Calculated properties

the transition state of the gas-phase protolysis WBr5 + HCOOH → W(HCOO)Br4 + HBr, doublet path; ωB97X-D3(BJ); incipient H–Br bond distance: 1.43 angstrom; Mayer bond order of the forming H-Br bond: 0.94
amorphous In-Ga oxide (In:Ga = 1:5), O atom (bonded to 1 In and 2 Ga at 1.84 to 2.24 Å), defect-free, quenched sample 3; HSE06 on r2SCAN geometries (remark: such values missed their lab check; a learned potential made the glass); nuclear quadrupole coupling constant C_Q of ¹⁷O: 5.48 MHz
O-covered Ir(111) (0.25 ML, fcc sites, 2×2), Cl atom (bonded to Al, and to Ir of the surface) of intact adsorbed AlMeCl2, adsorbed at a surface density of 0.98 × 10¹⁴ per cm²; r2SCAN on r2SCAN+rVV10 geometries (remark: at best metastable, as a reacted form is lower); net Bader charge of the chlorine atom in the ground state: -0.61 e; net Bader charge of the core-ionized chlorine atom, core-hole charge included: -0.04 e; ΔN_Bader of the adsorbate (core-hole state minus ground state, overestimates charge transfer): 0.42
pentatitanium trisilicide [P6_3/mcm, hexagonal], Fe substitutional on Ti, lowest-energy inequivalent site, rich limits bounded by the elemental phases or spontaneous vacancy formation, competing compounds not considered; RPBE on r2SCAN geometries (remark: not checked against measurements); solution energy of Fe under Ti-rich conditions, relative to bulk Fe: 0.71 eV; solution energy of Fe under Si-rich conditions, relative to bulk Fe: -0.49 eV
HfZrO4 [Pc], F on O's site next to La on Zr's site, polar orthorhombic phase, Hf and Zr in alternate (001) planes, charge -1, spin 1/2, on the O site with 1 Hf and 2 Zr at a mean 2.11 Å, about C1 symmetry; PBEsol on HSE06 geometries (remark: this charge is never the stable one); total spin population on the F atoms: 0.02 electrons; total spin population on the Hf atoms: 0.13 electrons; total spin population on the La atoms: 0.00 electrons; total spin population on the O atoms: 0.30 electrons; total spin population on the Zr atoms: 0.55 electrons
hafnium disilicide [Cmcm, orthorhombic], freestanding nanowire (growth direction [001], diameter 0.92 nm), wire stoichiometry Hf5Si10, 15 atoms in the 1D unit cell; PBEsol on rescaled r2SCAN geometries (remark: not checked against measurements; partly reconstructed from the ideal cut); formation energy per atom relative to the parent bulk crystal at 0 K: 0.935 eV/atom; excess energy per unit nominal surface area at 0 K: 2.16 J/m^2
the reaction CH3CH2I* → C2H5* + I* on Rh(111) precovered with 9.9 F per nm², 1.01 nm² cell; harmonic transition-state theory on r2SCAN+rVV10//rev-vdW-DF2 (remark: the same calculation in rev-vdW-DF2 missed its lab check on clean surfaces' barriers; any barrier to entering the layer is left out; the slab's lower magnetic state isn't used); log10 γ (reaction probability per gas-phase collision with the surface, no blocking by the layer, 300 °C): 0.0
amorphous In-Zn mixed oxide with a molar In-to-Zn ratio of 1:2, O atom (neighbours Zn at 1.97 Å (which has 4 O), Zn at 2.02 Å (4 O), Zn at 2.12 Å (5 O), In at 2.44 Å (6 O)), quenched, defect-free, sample ID 3, 1 eV broadening applied, energy calibrant: measured ZnO peak; r2SCAN with half a core hole (remark: not checked against measurements; a learned potential made the glass); σ_peak (O K-edge absorption, 1st of 4 peaks): 1.09 Mb; oxygen K-edge photoabsorption cross section at peak 2 of 4: 1.01 Mb; photoabsorption cross-section σ at the 3rd of 4 O K-edge peaks: 0.82 Mb; absolute height of the 4th of 4 oxygen K-edge XAS peaks: 0.56 Mb
uncovered (111) face of aluminum, C atom (in CO; bonded to O, and to Al of the surface) of the adsorbed product of the step CoCp(CO)2 → Co(C5H5)(CO)* + CO*, adsorbed at a surface density of 0.91 × 10¹⁴ per cm²; PBEsol ΔSCF on r2SCAN+rVV10 geometries (remark: not checked against measurements; the product may have lower forms); vacuum-referenced C 1s binding-energy shift ΔEb (adsorbate-free work function φ added) from C attached to O and Co in gaseous (η⁵-C₅H₅)Co(CO)₂: -3.02 eV
interstitial hydrogen close to the interface of a-HfO2 on 1L WSe2, on the a-HfO2 side, 4.0 Å from interface 1, bonds: 1 O at charge +1, 2 Hf at charge -1; HISS (remark: one site in one model; the same calculation in HSE06 missed its lab check); thermodynamic charge transition level ε(+1/-1) relative to the valence band maximum of monolayer WSe2: 1.24 eV
Si(110), with one H on each top Si atom, O atom (bonded to Ru, and to Si of the surface; one of 2 alike) of intact adsorbed RuO4, coverage 0.80 per nm²; r2SCAN ΔSCF on r2SCAN+rVV10 geometries (remark: its lab check passed, but had no case like this; at best metastable, as a reacted form is lower; a bond of the surface opens; less sure, as electrons probably drifted into a level that the hole pulls down); O 1s BE (vs. E_vac of the adsorbate-free surface, one-point calibration to experiment): 535.80 eV
the reaction CH3CH(CH3)OH* → CH3C(CH3)OH* + H* on Mo(110) precovered with 2.7 CH2CHCH2 per nm², 1.12 nm² cell; rev-vdW-DF2; r(C···H) of the scissile bond in the transition structure: 1.55 angstrom; modulus of the imaginary harmonic frequency of the transition structure on a rigid slab: 977 cm⁻¹; Q_ads^TS (Bader, net): -0.41 e; ZPE correction to the forward barrier: -0.21 eV
amorphous Ga-Zn mixed oxide with a molar Ga-to-Zn ratio of 2:1, Ga atom (neighbours O at 1.83, 1.84 and 1.89 Å; H at 1.55 Å; nearest metal Ga at 2.88 Å; 1.55 Å from the defect) at interstitial H (charge -1; as H on metal; nearest metals Ga at 1.5 Å, Ga at 2.5 Å, Ga at 2.8 Å, Ga at 3.0 Å and Ga at 3.1 Å); LAK ΔSCF on r2SCAN geometries (remark: not checked against measurements; a learned potential made the glass; usually not the lowest form at this charge; without the cell's charged background, about 0.2 eV higher per unit of positive charge); Ga 2p core-level binding energy shift relative to the Ga average in the defect-free film: -0.51 eV
amorphous HfO2 with 6.7 OH per nm², F atom (in CHF2; bonded to C) of reacted CF2 (turned into CHF2 (with H from the slab, on Hf and O)), coverage 0.84 per nm²; r2SCAN+rVV10 (remark: one small patch, and a learned potential made the glass; other products may be lower); F-C bond distance: 1.37 angstrom; vertical offset Δz from the highest non-H atom of the pre-adsorption surface: 0.4 angstrom
amorphous Ga2O3, O atom (bonded to 3 Ga at 1.88 to 1.92 Å), defect-free, quenched sample 7; r²SCAN (remark: such values missed their lab check; a learned potential made the glass); nuclear quadrupole coupling constant C_Q of ¹⁷O: 6.39 MHz; quadrupolar asymmetry: 0.32
amorphous In-Zn mixed oxide with a molar In-to-Zn ratio of 1:5, O atom (of a hydroxyl; neighbours Zn at 2.03 Å (which has 4 O), In at 2.24 Å (6 O), In at 2.26 Å (5 O); H at 1.011 Å; 1.01 Å from the defect) at interstitial H (charge +1; as a hydroxyl; nearest metals Zn at 2.3 Å, Zn at 2.4 Å, In at 2.5 Å, In at 2.7 Å and Zn at 2.9 Å); r2SCAN with a full core hole (remark: such values missed their lab check; a learned potential made the glass); shift in the O K-edge absorption threshold with respect to the same atom without the defect: 1.55 eV; ΔE_centroid (O K-edge XAS, relative to the same atom without the defect): 1.35 eV